r2SCAN+rVV10 gives a neutral vacant Pb site (Va_Pb) in hexagonal Zr5Pb3P (zirconium lead phosphide) (P6_3/mcm, no. 193) (36-atom cell, μi = μi(pure element)) a formation enthalpy of 3.5 eV.

r2SCAN gives neutral antisite In on the Ga sublattice (In_Ga) (site 4 of 4) in rhombohedral In3Ga4P3As4 (R3m, no. 160) (42-atom cell, μi = μi(pure element)) a formation enthalpy of 0.2 eV.

PBEsol gives a neutral F vacancy in NiO2F (C2221) (32-atom cell, from the pure elements) (remark: doubtful: the cells may be in different spin or electronic states, so their differences needn't come from the stated change) a formation enthalpy of 2.9 eV.

r2SCAN gives a neutral vacant Br site (Va_Br) in tetragonal Tl2MnCl2Br4 (I4/mmm, no. 139) (36-atom cell, μi = μi(pure element)) a formation enthalpy of 0.5 eV.

PBEsol predicts that a neutral Sc vacancy in thortveitite (Sc2Si2O7) (C2/m) (33-atom cell, from the pure elements) has a formation enthalpy of 14.4 eV.

PET-OMAD-S (machine-learned potential) predicts that neutral antisite Ta on the Nb sublattice (Ta_Nb) (site 1 of 2) in trigonal Ta4Nb2C3 (tantalum niobium carbide) (P3m1, no. 156) (36-atom cell, μi = μi(pure element)) has a formation enthalpy of -0.2 eV.

PBEsol predicts that neutral antisite Pd on the Cu sublattice (Pd_Cu) in triclinic Pt-Pd-Cu compound Pt8PdCu2 (P-1, no. 2) (33-atom cell, μi = μi(pure element)) has a formation enthalpy of 0.2 eV.

r2SCAN gives a neutral W vacancy (8-fold site) in V4W3Mn (P4/mmm) (32-atom cell, from the pure elements) a formation enthalpy of 3.8 eV.

r2SCAN+rVV10 gives the neutral Re self-interstitial (Re_i) in orthorhombic Mo3ReS4Se4 (Imm2, no. 44) (24-atom cell, μi = μi(pure element)) (remark: doubtful: the cells may differ in a second way, such as a distortion that only some of them made, so their differences needn't come from the stated change) a formation enthalpy of 3.9 eV.

vdW-DF2 gives a neutral vacant N site (Va_N) (next to 2 Ti and 4 Zr) in tetragonal ZrTi2N3 (zirconium titanium nitride) (I4/mmm, no. 139) (30-atom cell, μi = μi(pure element)) (remark: doubtful: it includes the strain energy of another functional's geometry) a formation enthalpy of 2.9 eV.

HSE06 gives the neutral Ga self-interstitial (Ga_i) in rhombohedral Ag3GaBi3S8 (silver gallium bismuth sulfide) (R-3m, no. 166) (30-atom cell, μi = μi(pure element)) (remark: doubtful: it includes the strain energy of another functional's geometry) a formation enthalpy of -1.5 eV.

PBEsol predicts that the neutral Rh self-interstitial (Rh_i) in tetragonal LaRhC2 (lanthanum rhodium carbide) (P4_1, no. 76) (32-atom cell, μi = μi(pure element)) has a formation enthalpy of 1.5 eV.

OFR2 gives neutral N at an interstitial site (N_i) in hexagonal ZrTiCSe (P-6m2, no. 187) (32-atom cell, μi = μi(pure element)) (remark: doubtful: it includes the strain energy of another functional's geometry) a formation enthalpy of 1.3 eV.

r2SCAN predicts that neutral antisite Hf on the vanadium sublattice (Hf_V) in rhombohedral HfTa2VC3 (hafnium tantalum vanadium carbide) (R3m, no. 160) (28-atom cell, μi = μi(pure element)) has a formation enthalpy of -0.6 eV.

BEEF-vdW predicts that a neutral vacant Hf site (Va_Hf) in rhombohedral Hf2Zr2C3O (R-3m, no. 166) (32-atom cell, μi = μi(pure element)) (remark: doubtful: it includes the strain energy of another functional's geometry) has a formation enthalpy of 6.9 eV.

rMS-RPBEl predicts that a neutral vacant Sn site (Va_Sn) in cubic Hf-Rh-Pd-Sn compound HfRhPdSn (F-43m, no. 216) (32-atom cell, μi = μi(pure element)) (remark: doubtful: it includes the strain energy of another functional's geometry) has a formation enthalpy of 2.3 eV.